Computed values

With DFT-r2SCAN, we obtain for Ti2NbO6 (space group Cmmm) an average volume per atom of 10.9 Å^3/atom. Calculations on Cd₃Bi₄As₂ (space group P1̄, #2) with r²SCAN+rVV10 yield an average volume per atom of 28.1 Å^3/atom. Calculations on Zn₁₅CoW₈O₃₂ (space group P1, #1) with r²SCAN+U yield an average volume per atom of 13.4 Å^3/atom. Calculations on Cu2HfSe3 (space group C2/m) with DFT-r2SCAN yield an average volume per atom of 20.9 Å^3/atom. With r²SCAN+rVV10, we obtain for CoHg₈As₇P₈ (space group P1, #1) an average volume per atom of 23.2 Å^3/atom. With DFT-r2SCAN, we obtain for SmNi2Sn2 (space group P4/nmm) an average volume per atom of 19.4 Å^3/atom. With DFT-HSE06, we obtain for TlAg₃Ga₂₀S₃₂ (space group I4̄2m, #121) an average volume per atom of 22.9 Å^3/atom. With PBE0, we obtain for KSbClF₃ (space group Pbca, #61) an average volume per atom of 20.7 Å^3/atom.